Simulation summary

Q: What does r2SCAN meta-GGA give for CoRhBO4 in No. 62?
A: The net spin moment is 0.00 μB/atom.

Task: estimate the LAK result for Ag2CoMnO4 in I-4m2.
Answer: N(E) within ~0.2 eV of EF 0.431 states/eV per atom, spin polarization P close to the Fermi level -45.47 % and largest atomic spin magnetic moment 3.864 μ_B

Task: estimate the DFT (PBE) result for ferroelectric LiNbO3 (started as Cc).
Answer: D_calc 4.506 g/cm³, average nearest-neighbor distance 1.924 Å, a 5.190 Å, c-axis lattice parameter 14.02 Å and shortest Nb nearest-neighbor distance 1.884 Å
As measured, it has a density of 4700 kg/m³ (single crystal, trigonal 3m) and a = 5.148 Å (single crystal).

Task: estimate the RPBE result for rock-salt KCl.
Answer: calculated minimum direct band gap 5.091 eV
Experimentally, it has a band gap of 8.5 eV (rock-salt, approximate).

Q: What does DFT (PBEsol) give for CoFe in R-3m (+0.75% uniaxial strain along [0001])?
A: The mean ε_trans is -0.243 %.

Q: What does GW (G0W0@PBEsol) give for 4H-SiC in P63mc (-4.5% biaxial strain in the (0001) plane)?
A: The calculated minimum direct band gap is 4.064 eV.
In experiments on unstrained SiC (3C, F-43m), the smallest direct gap is 6.0 eV (298 K).

Q: What does DFT (PBE) give for GaP in F-43m (on the lattice of GaAs)?
A: The Voigt–Reuss–Hill shear modulus is 42.07 GPa, the E_VRH is 92.70 GPa, the c11 is 83.82 GPa, the c12 is 16.29 GPa and the c44 is 48.72 GPa.
Experimentally, unstrained GaP (F-43m) has a shear modulus of 56.5 GPa, a Young's modulus of 139 GPa (polycrystal, 298 K), a C12 of 62.53 GPa (single crystal, 300 K) and a C44 of 70.5 GPa (single crystal, 298 K). Experimentally, unstrained GaP (cubic, F-43m) has a C11 of 140.5 GPa.

Q: What does HSE06@PBE give for ordered Ba0.5Sr0.5HfO3 in No. 123 (-1.5% biaxial strain in the (001) plane)?
A: The calculated band gap Eg is 5.42 eV.

Task: estimate the r2SCAN+D3(BJ)-ATM result for ZnGeN2 in No. 187.
Answer: formation energy 0.65 eV/atom

Task: estimate the PET-OMAD-S (machine-learned potential) result for ordered InAs0.5Sb0.5 in No. 156 (at 4.5 GPa).
Answer: mean atomic volume 28.9 Å3/atom

Task: estimate the PBE0@PBE result for YAlSe3 in No. 155 (-3% biaxial strain in the (0001) plane, other dimensions held).
Answer: calculated band gap Eg 2.68 eV

Task: estimate the DFT (PBE) result for K2TaNbO6 in Pmm2 (remark: doubtful: the cell's symmetry or starting geometry may have kept it from a lower structure).
Answer: electron band mass 0.42 m_e

Q: What does r2SCAN meta-GGA give for rock-salt AlN?
A: The calculated band gap Eg is 5.44 eV.
When AlN (hexagonal) is measured, the band gap is 6.2 eV (300 K, direct).

Q: What does DFT (PBE) give for Sr2HfSnO6 in No. 127?
A: The mean atomic volume is 13.8 Å3/atom.

Q: What does DFT-LDA give for CrBr2 in P-1?
A: The mean atomic volume is 24.1 Å3/atom.

Q: What does DFT (PBEsol) give for CaGaScN2 in No. 160 (remark: doubtful)?
A: The electron band mass is 0.90 m_e.

Q: What does MACE-MPA-0 (machine-learned potential) give for FeCo4 in No. 139 (+2% uniaxial strain along [100], other dimensions held)?
A: The strain energy per atom is 3.531 meV per atom and the uniaxial normal stress (compression negative) is 4.987 GPa.

Task: estimate the DFT (PBEsol) result for In2Ga3AlP6 in Cm (+0.8% biaxial strain in the (100) plane).
Answer: a 20.39 Å, cell parameter along the b axis 3.969 Å, c-axis lattice parameter 6.545 Å, D_calc 4.087 g/cm³, average nearest-neighbor distance 2.391 Å and minimum first-shell coordination distance d_min of P 2.325 Å

Task: estimate the r2SCAN meta-GGA result for ZnSe in No. 186 (on the lattice of ZnS).
Answer: electron band mass 0.15 m_e
Measurements on unstrained ZnSe (cubic, F-43m) find an electron mass of 0.16 m_e.

Task: estimate the DFT (PBE) result for Ti4Pt3NiSi8 in Pm (+2% uniaxial strain along [001]).
Answer: mean atomic volume 15.4 Å3/atom

Q: What does WC give for BaBi2 in No. 63 (remark: doubtful: it includes the strain energy of another functional's geometry)?
A: The formation energy is -0.66 eV/atom.

Q: What does MACE-MPA-0+D3(BJ) (machine-learned potential) give for LaYO3 in No. 156 (+4.5% biaxial strain in the (10-10) plane)?
A: The strain energy per atom is 13.77 meV per atom and the average in-plane normal stress (+ tensile, − compressive) is 3.435 GPa.

Task: estimate the DFT (PBE) result for CuSc2Al3O8 in No. 1.
Answer: calculated minimum direct band gap 2.124 eV

Q: What does DFT (PBEsol) give for Au3CuSn4 in No. 10 (+3% uniaxial strain along [001])?
A: The mean atomic volume is 21.6 Å3/atom.